Task: estimate the DD-PBE0 on HSE06 geometries result for Be in an interstitial position complexed with Mn at the Ga position (Be_i–Mn_Ga) in wurtzite gallium mononitride (charge +1, spin 5/2, about Cs symmetry, nucleus: Mn with 4 N at 1.97 to 2.18 Å and 1 Be at 2.28 Å, part of the defect and with the most spin) (remark: not checked against measurements; the sign means little, as η is near 1).
Answer: manganese-55 quadrupolar coupling constant -73.0 MHz